First-principles data

compound	case	theory	remark	result
the gas-phase reaction GaCl2(OSiH3) → GaCl2 + OSiH3	-	PBE0-D3(BJ)	not checked against measurements	enthalpy of bond dissociation at 298 K 407.5 kJ/mol; molar reaction entropy Δ_rS_m at 298 K and 1 bar 161 J/(mol K)
the gas-phase reaction ZrCl3(NC4H8) → ZrCl3 + NC4H8	NC4H8: pyrrolidino	r2SCAN-D4//PBE0-D3(BJ)	not checked against measurements	enthalpy of bond dissociation at 298 K 351.6 kJ/mol
gas-phase reaction Zn(acac)2(NHMe2) → Zn(acac)2 + HNMe2	acac: acetylacetonato	PBE0-D3(BJ)	not checked against measurements	enthalpy of bond dissociation at 298 K 48.4 kJ/mol; molar reaction entropy Δ_rS_m at 298 K and 1 bar 147 J/(mol K)
gas-phase reaction PtF → Pt + F	-	PBE0-D3(BJ)	not checked against measurements; spin-orbit coupling is treated only roughly; a ground state's spin is unsure	enthalpy of bond dissociation at 298 K 289.3 kJ/mol; molar reaction entropy Δ_rS_m at 298 K and 1 bar 103 J/(mol K)
gas-phase reaction ReMe(CO)5 → Re(CO)5 + Me	-	ωB97M(2)//PBE0-D3(BJ)	-	enthalpy of bond dissociation at 298 K 248.4 kJ/mol
the gas-phase reaction SiMe(OMe)3 → Si(OMe)3 + Me	-	r2SCAN-D4//PBE0-D3(BJ)	-	enthalpy of bond dissociation at 298 K 374.7 kJ/mol
the gas-phase reaction BBr3(NH2Me) → BBr3 + MeNH2	-	PBE0-D3(BJ)	this method missed its lab check	enthalpy of bond dissociation at 298 K 140.7 kJ/mol; molar reaction entropy Δ_rS_m at 298 K and 1 bar 166 J/(mol K)
gas-phase reaction ZrCl3(NMe2) → ZrCl3 + NMe2	-	ωB97M-V//PBE0-D3(BJ)	not checked against measurements	enthalpy of bond dissociation at 298 K 372.1 kJ/mol; G(products) − G(reactants) at 298 K and 1 bar 320 kJ/mol; G(products) − G(reactants) at 500 K and 1 bar 283 kJ/mol; G(products) − G(reactants) at 700 K and 1 bar 248 kJ/mol
gas-phase reaction GaH3(OH2) → GaH3 + H2O	-	ωB97M(2)//PBE0-D3(BJ)	this method missed its lab check	enthalpy of bond dissociation at 298 K 48.2 kJ/mol
gas-phase reaction Ti(MeCp)Et3 → Ti(MeCp)Et2 + Et	-	r2SCAN-D4//PBE0-D3(BJ)	-	enthalpy of bond dissociation at 298 K 208.8 kJ/mol
gas-phase reaction MoCl5(OEt) → MoCl5 + OEt	-	r2SCAN-D4//PBE0-D3(BJ)	not checked against measurements	enthalpy of bond dissociation at 298 K 210.8 kJ/mol
gas-phase reaction MoO3 → MoO2 + O	-	r2SCAN-D4//PBE0-D3(BJ)	not checked against measurements	enthalpy of bond dissociation at 298 K 593.5 kJ/mol
gas-phase reaction Hf(SiH3)(NMe2)3 → Hf(NMe2)3 + SiH3	-	ωB97M(2)//PBE0-D3(BJ)	not checked against measurements	enthalpy of bond dissociation at 298 K 304.6 kJ/mol
gas-phase reaction ZrHCl3 → ZrCl3 + H	-	PBE0-D3(BJ)	not checked against measurements	enthalpy of bond dissociation at 298 K 277.1 kJ/mol; molar reaction entropy Δ_rS_m at 298 K and 1 bar 111 J/(mol K)
gas-phase reaction Y(OMe)3 → Y(OMe)2 + OMe	-	ωB97M(2)//PBE0-D3(BJ)	not checked against measurements	enthalpy of bond dissociation at 298 K 451.0 kJ/mol
gas-phase reaction InMe2(SiCl3) → InMe2 + SiCl3	-	PBE0-D3(BJ)	not checked against measurements	enthalpy of bond dissociation at 298 K 263.8 kJ/mol; molar reaction entropy Δ_rS_m at 298 K and 1 bar 159 J/(mol K)